Q: What does PBEsol give for Ta-site Y impurity at the mixed dislocation (b = 1/2⟨111⟩, character angle 71°) in tantalum (space group Im-3m) (b = 1/2⟨111⟩, ξ ∥ ⟨111⟩, (110) glide plane, defect repeated periodically every 8.5 Å along the line)?
A: The nearest-neighbor distance of Y in the bulk is 2.92 angstrom and the Löwdin atomic charge on Y (bulk) is -0.34 e.